First-principles data

Within HSE06 with spin–orbit coupling, the GaAs–AlAsP (P fraction 0.25) heterointerface on AlAs0.75P0.25(001) is found to have an electron barrier from the first layer into the second of -0.0696 eV, a hole barrier from the first layer into the second of 0.713 eV, a calculated first layer's gap of 1.34 eV and a calculated second layer's gap of 1.99 eV. Within HSE06 with spin–orbit coupling, the InGaAs (In fraction 0.75)–In0.8125Ga0.1875As0.625P0.375 heterointerface on In0.5Al0.5As(001) is found to have an electron barrier from the first layer into the second of 0.178 eV, a hole barrier from the first layer into the second of 0.171 eV, a calculated first layer's gap of 0.450 eV and a calculated second layer's gap of 0.799 eV. Within HSE06 with spin–orbit coupling, the AlSb–AlGaSb (Al fraction 0.1875) heterointerface on GaSb(001) is found to have an electron barrier from the first layer into the second of -0.292 eV, a hole barrier from the first layer into the second of -0.364 eV, a calculated first layer's gap of 1.46 eV and a calculated second layer's gap of 0.800 eV. Within HSE06 with spin–orbit coupling, the AlGaSb (Al fraction 0.5)–In0.6875Al0.3125As0.8125Sb0.1875 heterointerface on In0.9375Al0.0625As(001) is found to have an electron barrier from the first layer into the second of -0.871 eV, a hole barrier from the first layer into the second of 0.407 eV, a calculated first layer's gap of 1.17 eV and a calculated second layer's gap of 0.704 eV. the Al0.4375Ga0.5625P0.6875Sb0.3125–In0.4375Ga0.5625As0.9375P0.0625 heterointerface on GaAs(001) was studied in HSE06 with spin–orbit coupling, where its electron barrier from the first layer into the second equals -0.534 eV, its hole barrier from the first layer into the second equals -0.107 eV, its calculated first layer's gap equals 1.51 eV and its calculated second layer's gap equals 0.868 eV. the InAsSb (Sb fraction 0.125)–In0.5Al0.5As0.5Sb0.5 heterointerface on In0.625Al0.375As(001) was studied in HSE06 with spin–orbit coupling, where its electron barrier from the first layer into the second equals 0.928 eV, its hole barrier from the first layer into the second equals 0.00533 eV, its calculated first layer's gap equals 0.137 eV and its calculated second layer's gap equals 1.07 eV. Within HSE06 with spin–orbit coupling, the Al0.4375Ga0.5625As0.8125P0.1875–GaAsP (P fraction 0.0625) heterointerface on GaAs(110) is found to have an electron barrier from the first layer into the second of -0.297 eV, a hole barrier from the first layer into the second of -0.303 eV, a calculated first layer's gap of 1.95 eV and a calculated second layer's gap of 1.35 eV. Within HSE06 with spin–orbit coupling, the Ge–SiGe (Ge fraction 0.25) heterointerface on Si0.75Ge0.25(001) is found to have an electron barrier from the first layer into the second of -0.347 eV, a hole barrier from the first layer into the second of 0.784 eV, a calculated first layer's gap of 0.583 eV and a calculated second layer's gap of 1.02 eV. Within a dielectric-dependent hybrid with spin–orbit coupling, the BaTiO3–Ba0.5Pb0.5Sn0.25Ti0.75O3 heterointerface on Ba0.5Pb0.5Sn0.25Ti0.75O3(001) (remark: this method failed a lab check: barrier for electrons) is found to have an electron barrier from the first layer into the second of 0.0418 eV. Within HSE06 with spin–orbit coupling, the InGaSb (In fraction 0.25)–AlSb heterointerface on In0.125Al0.875Sb(001) is found to have an electron barrier from the first layer into the second of 0.676 eV, a hole barrier from the first layer into the second of 0.464 eV, a calculated first layer's gap of 0.323 eV and a calculated second layer's gap of 1.46 eV. the β-(Al0.375Ga0.625)2O3–β-Al1.25In0.5Ga0.25O3 heterointerface on β-Al1.25In0.5Ga0.25O3(001) was studied in a dielectric-dependent hybrid with spin–orbit coupling, where its electron barrier from the first layer into the second equals -0.115 eV, its calculated first layer's gap equals 5.61 eV and its calculated second layer's gap equals 5.58 eV. the AlGaSb (Al fraction 0.3125)–InAsSb (Sb fraction 0.125) heterointerface on GaSb(001) was studied in HSE06 with spin–orbit coupling, where its electron barrier from the first layer into the second equals -1.17 eV, its hole barrier from the first layer into the second equals 0.323 eV, its calculated first layer's gap equals 0.984 eV and its calculated second layer's gap equals 0.135 eV. BaTiO3/KNb0.5Sb0.5O3 on KNb0.5Sb0.5O3(001) was studied in a dielectric-dependent hybrid with spin–orbit coupling (remark: this method failed a lab check: barrier for electrons), where its electron barrier from the first layer into the second equals 0.710 eV. the SiGe (Ge fraction 0.46875)–Si0.25Ge0.71875Sn0.03125 heterointerface on Ge(001) was studied in HSE06 with spin–orbit coupling, where its electron barrier from the first layer into the second equals 0.337 eV, its hole barrier from the first layer into the second equals -0.174 eV, its calculated first layer's gap equals 0.646 eV and its calculated second layer's gap equals 0.809 eV. the Si–SiGe (Ge fraction 0.4375) heterointerface on Si(110) was studied in HSE06 with spin–orbit coupling, where its electron barrier from the first layer into the second equals 0.0999 eV, its hole barrier from the first layer into the second equals -0.471 eV, its calculated first layer's gap equals 1.12 eV and its calculated second layer's gap equals 0.752 eV. Within HSE06 with spin–orbit coupling, the Si–SiGe (Ge fraction 0.875) heterointerface on Si(001) is found to have an electron barrier from the first layer into the second of 0.329 eV, a hole barrier from the first layer into the second of -0.918 eV, a calculated first layer's gap of 1.12 eV and a calculated second layer's gap of 0.534 eV. GaN/In0.125Ga0.875N on GaN(0001) was studied in HSE06 with spin–orbit coupling, where its electron barrier from the first layer into the second equals -0.339 eV, its calculated first layer's gap equals 3.22 eV and its calculated second layer's gap equals 2.75 eV. Within a dielectric-dependent hybrid with spin–orbit coupling, the β-(In0.25Ga0.75)2O3–β-Al0.5In0.5GaO3 heterointerface on β-In0.25Ga1.75O3(001) is found to have an electron barrier from the first layer into the second of 0.277 eV, a calculated first layer's gap of 4.56 eV and a calculated second layer's gap of 4.72 eV. the InGaAs (In fraction 0.0625)–AlAsSb (Sb fraction 0.25) heterointerface on GaAs(001) was studied in HSE06 with spin–orbit coupling, where its electron barrier from the first layer into the second equals 0.104 eV, its hole barrier from the first layer into the second equals 0.110 eV, its calculated first layer's gap equals 1.19 eV and its calculated second layer's gap equals 1.41 eV. Within HSE06 with spin–orbit coupling, the InGaAs (In fraction 0.1875)–Al0.0625Ga0.9375As0.625P0.375 heterointerface on GaAs(001) is found to have an electron barrier from the first layer into the second of 0.413 eV, a hole barrier from the first layer into the second of 0.222 eV, a calculated first layer's gap of 1.03 eV and a calculated second layer's gap of 1.67 eV. the InSb–AlSb heterointerface on In0.625Ga0.375Sb(110) was studied in HSE06 with spin–orbit coupling, where its electron barrier from the first layer into the second equals 0.554 eV, its hole barrier from the first layer into the second equals 0.510 eV and its calculated second layer's gap equals 1.18 eV. β-Al0.5In0.25Ga1.25O3/β-In0.25Ga1.75O3 on β-Al0.5In0.25Ga1.25O3(001) was studied in a dielectric-dependent hybrid with spin–orbit coupling, where its electron barrier from the first layer into the second equals -0.329 eV, its calculated first layer's gap equals 5.11 eV and its calculated second layer's gap equals 4.83 eV. the Ge–Si0.0625Ge0.8125Sn0.125 heterointerface on Si0.1875Ge0.8125(110) was studied in HSE06 with spin–orbit coupling, where its electron barrier from the first layer into the second equals -0.169 eV and its calculated first layer's gap equals 0.662 eV. the MgSSe (Se fraction 0.625)–HgCdS (Hg fraction 0.5625) heterointerface on InP(001) was studied in HSE06 with spin–orbit coupling, where its electron barrier from the first layer into the second equals -1.94 eV, its hole barrier from the first layer into the second equals -0.697 eV, its calculated first layer's gap equals 3.69 eV and its calculated second layer's gap equals 1.04 eV. Within HSE06 with spin–orbit coupling, the HgCdS (Hg fraction 0.4375)–CdSTe (Te fraction 0.25) heterointerface on InP(001) is found to have an electron barrier from the first layer into the second of 0.536 eV, a hole barrier from the first layer into the second of -0.451 eV, a calculated first layer's gap of 1.27 eV and a calculated second layer's gap of 1.35 eV. Within HSE06 with spin–orbit coupling, the GaAs–In0.5Al0.5As0.3125P0.6875 heterointerface on GaAs(110) is found to have an electron barrier from the first layer into the second of 0.100 eV, a hole barrier from the first layer into the second of 0.475 eV, a calculated first layer's gap of 1.30 eV and a calculated second layer's gap of 1.88 eV. Hg0.3125Mg0.6875S0.875Te0.125/CdS0.9375Te0.0625 on InP(001) was studied in HSE06 with spin–orbit coupling, where its electron barrier from the first layer into the second equals -0.290 eV, its hole barrier from the first layer into the second equals -0.000659 eV, its calculated first layer's gap equals 2.08 eV and its calculated second layer's gap equals 1.79 eV. Within HSE06 with spin–orbit coupling, the InGaAs (In fraction 0.25)–Al0.1875Ga0.8125As0.9375Sb0.0625 heterointerface on GaAs(001) is found to have an electron barrier from the first layer into the second of 0.350 eV, a hole barrier from the first layer into the second of 0.101 eV, a calculated first layer's gap of 0.950 eV and a calculated second layer's gap of 1.40 eV. In0.625Al0.375Sb/In0.5Al0.25Ga0.25As0.125Sb0.875 on In0.5Al0.5Sb(001) was studied in HSE06 with spin–orbit coupling, where its electron barrier from the first layer into the second equals -0.311 eV, its hole barrier from the first layer into the second equals -0.0272 eV, its calculated first layer's gap equals 0.776 eV and its calculated second layer's gap equals 0.438 eV. In0.25Ga0.75As0.4375P0.5625/In0.375Al0.5Ga0.125As on In0.25Al0.75As(001) was studied in HSE06 with spin–orbit coupling, where its electron barrier from the first layer into the second equals 0.125 eV, its hole barrier from the first layer into the second equals 0.0930 eV, its calculated first layer's gap equals 1.31 eV and its calculated second layer's gap equals 1.53 eV. the GaAs–InGaAs (In fraction 0.75) heterointerface on In0.375Ga0.625As(110) was studied in HSE06 with spin–orbit coupling, where its electron barrier from the first layer into the second equals -0.164 eV, its hole barrier from the first layer into the second equals -0.0960 eV, its calculated first layer's gap equals 0.753 eV and its calculated second layer's gap equals 0.493 eV. the Hg0.125Cd0.875S0.875Se0.125–Zn0.4375Cd0.5625S0.6875Te0.3125 heterointerface on InP(001) was studied in HSE06 with spin–orbit coupling, where its electron barrier from the first layer into the second equals 0.524 eV and its calculated first layer's gap equals 1.70 eV.